Computed values

r²SCAN run on As4Ga3In2P (R3m, rhombohedral) finished: atomic volume = 24.5 Å^3/atom
PBE0@PBE run on HfS2 (I-42d, tetragonal), (110) surface, 5.8 Å film (remark: doubtful: the cells may differ in a second way, such as a distortion that only some of them made, so their differences needn't come from the stated change) finished: calculated E_gap = 3.61 eV [lab value: bulk HfS2 (P-3m1): band gap 1.9 eV]
SCAN run on AsBeNa (P6_3/mmc, hexagonal), (11-20) surface, 7.6 Å film finished: VBM depth below vacuum = 4.75 eV
PBE+D3(BJ) run on Cs2O (R-3m, rhombohedral), (11-20) surface, 6.4 Å film (remark: doubtful: it includes the strain energy of another functional's geometry) finished: surface energy σ = 0.25 J m-2
rev-vdW-DF2 run on HPbOCl (Pnma), Sb substituting for Pb, 1 in 8 finished: lattice constant a = 7.071 Å, b lattice parameter = 4.037 Å, unit-cell parameter c = 9.785 Å, mean distance between the dopant and its 3 nearest neighbours = 2.215 Å, lattice volume change on a per-atom basis = 0.405 %
PBE run on GeSi4Sn3 (P-43m, cubic) finished: enthalpy of formation = 0.14 eV per atom
PBEsol run on LaBa2TaO6 (C2/m), (010) surface, 6.1 Å film finished: VBM depth below vacuum = 4.59 eV
PBEsol run on TiSTe, sheet finished: lattice constant a = 3.531 Å, distance between the outermost atomic planes = 3.106 Å
r2SCAN+rVV10 run on MoSe4Ta (Cm, monoclinic), freestanding sheet, 3 layers finished: energy of cleavage = 0.43 J m-2
PBEsol run on C2HfZr (P4/mmm, tetragonal), (110) surface, 4.6 Å film finished: mean nearest-neighbour (NN) spacing = 2.203 Å, film thickness (nucleus to nucleus) = 2.232 Å, minimum nearest-neighbour distance = 2.178 Å
PET-OMat-S (machine-learned potential) run on Ga4As3P (P-43m), neutral As vacancy, 32-atom cell, from the pure elements finished: formation energy = 2.98 eV
PBE+D3(BJ) run on Ga3Lu, (111)-oriented film, about 10 Å thick, with In for the outermost Ga finished: WF = 4.08 eV